The reaction Si-CH3 + HBr → Si-Br + CH4 of one molecule with one Si-CH3 bond in a-SiCN:H with 39 at.% H (modeled as Si36N22C28H54) (for one 1.87 Å Si–C bond selected for low transition-state energy, attacked Si coordinated by 1 N and 3 C, leaving C by 3 H and 1 Si, at 111°, 111° and 112° to the breaking bond) was studied in r²SCAN on r²SCAN+rVV10 geometries (remark: not checked against measurements; the glass is a bond-switching model), where its initial-state energy (molecule next to the bond) referenced to the free gas and the bare glass equals 0.05 eV.
Within RPBE//rev-vdW-DF2, dissociation of adsorbed SiH2I2 into SiH2I* and I* on Si-terminated C54 TiSi2(111) (remark: a pose with a barely broken bond is lower; it probably has a faster way to split; the reactant is unbound in this method, so this means little) is found to have an intrinsic activation energy of the surface step, from the adsorbed reactant of 0.25 eV.
Na on Ba's site in tetragonal BaTiO3 [P4mm] (with the pure elements as reservoirs) was studied in rev-vdW-DF2 with HSE06 band edges (remark: the perfect host is probably unstable at 0 K; not checked against measurements), where its energy of defect formation with the Fermi level at the gap centre equals 3.87 eV and its ground-state defect charge for EF − EV = Eg/2 equals -1 e.
an O vacancy near the interface of HfO2/SiO2 on the Si(110) substrate (site bound to 3 Hf in a-HfO2, 0.9 Å away from interface 2, the first between SiO2 and HfO2) was studied in r2SCAN (remark: one site in one model; shallow levels aren't counted; a lower structure may be missing), where its energetically favored charge state with EF at the VBM of silicon equals 2 e and its q at EF = E_CBM of Si equals 0.00 e.
Within r²SCAN+rVV10, a Si atom (in SiH; bonded to H, and to 2 Ru of the surface; one of 2 alike) of reacted Si2H6 (split into 2 × SiH (on Ru) and 4 × H (on Ru)) on RuAl(110) (clean surface) (coverage 1.00 × 10¹⁴ cm⁻²) (remark: other products may be lower) is found to have a Si-H bond distance of 1.50 Å, an interatomic distance of the Si-Ru bond (adsorbate to substrate) of 2.27 Å and a z − z(top heavy atom of the adsorbate-free surface) of 1.8 Å.
Within HSE06 + transition-state theory with r²SCAN prefactors, V_O defect in amorphous In-Ga-Zn oxide, In/Ga/Zn = 4/1/1 (simulation cell of 174 atoms, sample ID 4) (remark: a learned potential made the glass; not checked against measurements; corrected for the glass's own relaxation) is found to have a common logarithm of the defect's diffusion coefficient in cm² s⁻¹, charge state +2, 100 °C of -21.2, a common logarithm of the defect's diffusion coefficient in cm² s⁻¹, charge state +2, 200 °C of -16.7, a common logarithm of the defect's diffusion coefficient in cm² s⁻¹, charge state +2, 300 °C of -13.8 and a common logarithm of the defect's diffusion coefficient in cm² s⁻¹, charge state +2, 400 °C of -11.8.
a single boron atom on a perfect, unsupported hexagonal SiO2 double layer was studied in r²SCAN+rVV10 (remark: not checked against measurements; roughly relaxed, and needn't be a minimum or a saddle), where its energy relative to the free atom (held at the neck of the widest channel) equals -0.10 eV.
Within RPA+rSE@PBEsol//r²SCAN+rVV10, SiH4/Si(111)-(2×2) adatom/rest-atom reconstruction (bare) (molecularly adsorbed at 0.65 per nm²) (remark: not checked against measurements) is found to have an electronic adsorption energy ΔE_ads, exothermic negative of -0.22 eV.
Within ωB97X-D3(BJ), gaseous NbO(OH)3 (name: trihydroxooxoniobium) is found to have a charge on the Nb atom from Hirshfeld population analysis (HPA) of 1.01 e, a Hirshfeld charge q of the O atom bonded only to the central Nb of -0.43 e and a net Hirshfeld charge per coordinated OH group of -0.19 e.
Within LDA, polar orthorhombic (Pca21) HfO2 with Ce on 9.38% of the cation sites (stress-free, one quasi-random Hf29Ce3O64 cell, uniform polarization reversal through the tetragonal structure) (remark: the same calculation in r2SCAN+rVV10 missed its lab check; real films switch at far lower fields) is found to have an intrinsic coercive field from max. dE/dP along the path, forward switching of 14.8 MV/cm and an Ec,int from the path's maximum slope, backward direction of 13.7 MV/cm.
Within transition-state theory on rev-vdW-DF2//r²SCAN+rVV10, SnCl4 adsorbed on SiOCH, modeled as methylated amorphous SiO2 with 2.8 Si-CH3 and 1.4 OH per nm² (1.45 nm² supercell) (remark: not checked against measurements; one patch of a glass that a learned potential made; the slab may have a lower form) is found to have a log10 of the molecular desorption rate constant in s⁻¹ at 150 °C of 12.9.
The reaction Ga(OCH3)* + 2 F* → Ga vacancy + GaF2(OCH3)(g) at a top Ga atom (originally bonded to 5 F) on GaF3(01-12) slab at its fivefold-coordinated site (2.01 nm² surface cell) was studied in HSE06-D3(BJ)//r²SCAN+rVV10 (remark: not checked against measurements), where its desorption energy of the etching product equals 4.67 eV.
the Σ5 (210)[001] symmetric tilt grain boundary in CsCl-type RhAl was studied in RPBE (remark: not checked against measurements), where its γGB equals 1.451 J/m².
IrSi [Pnma] (stoichiometric crystal) was studied in r²SCAN + transition-state theory with r²SCAN vibrations (remark: this method missed its lab check on diffusion in compounds; the perfect crystal would probably distort at 0 K; a lower path may exist; the crystal distorts easily, so it may depend on the cell; may not be converged with the cell's size), where its local Arrhenius slope at 300 °C, as an activation energy, of the net-transport (not tracer) diffusivity of Si in the a direction equals 3.42 eV, its log₁₀ of the a-axis Si diffusivity for net mass transport (not the tracer diffusivity) in cm²/s at 100 °C equals -50.5, its log₁₀ of the a-axis Si diffusivity for net mass transport (not the tracer diffusivity) in cm²/s at 300 °C equals -34.3, its log₁₀ of the a-axis Si diffusivity for net mass transport (not the tracer diffusivity) in cm²/s at 400 °C equals -29.9, its pre-exponential factor of the net-transport (not tracer) diffusion coefficient of Si along a equals 6e-05 cm²/s and its activation volume ΔV* of the net-transport diffusion coefficient of Si along a (not the tracer coefficient) equals 1.04 atomic volumes.
A surface Hf atom (bonded to 3 F and 4 O; 2.7 Å below the surface's top heavy atom; one of 3 alike) of fluorinated monoclinic HfO2(-111), with 18.3 F per nm² was studied in r²SCAN+rVV10 (remark: the surface is metastable, as it has a lower form), where its min. Hf-F bond distance equals 2.01 Å, its distance from Hf to its farthest bonded F neighbor equals 2.18 Å, its min. Hf-O bond distance equals 2.06 Å and its distance from Hf to its farthest bonded O neighbor equals 2.12 Å.
Hf on B's site in BN [F-43m] (charge +1) was studied in HSE06 (partly with r²SCAN force constants) + T-matrix (remark: not checked against measurements; the defect's scattering is probably a little low; a weak resonance can come from the cell's size; from a small supercell, whose images affect the defect strongly), where its frequency of resonant phonon scattering equals 3.5 THz.